{"compound": "Y2Sc4Au3C3", "space_group": "C2/c, No. 15", "method": "DFT (r2SCAN)", "net magnetic moment μ [μB/atom]": 0.11}
{"compound": "FePt3Cu", "space_group": "C2/c", "method": "DFT (r2SCAN)", "ω_p [eV]": 4.80, "RMS Fermi velocity [×10⁵ m/s]": 4.45, "figure of merit ρ_0λ [×10⁻¹⁶ Ω m²]": 12.1, "plasma frequency along the direction where it is lowest [eV]": 3.74, "maximum Drude plasma frequency [eV]": 5.51, "ρλ product along the best axis [×10⁻¹⁶ Ω m²]": 9.19}
{"compound": "Sr3Cr2MoO9", "space_group": "P-3m1, No. 164", "method": "r2SCAN+U", "Bader volume averaged over Sr sites [Å^3]": 15.4, "Bader volume averaged over Cr sites [Å^3]": 7.3, "Bader volume averaged over Mo sites [Å^3]": 8.2, "Bader volume averaged over O sites [Å^3]": 12.1}
{"compound": "Cs2Se2Cl", "space_group": "C2/m, No. 12", "method": "r2SCAN+rVV10", "average net Bader charge per Cs atom [e]": 0.83, "average net Bader charge per Se atom [e]": -0.40, "average net Bader charge per Cl atom [e]": -0.85}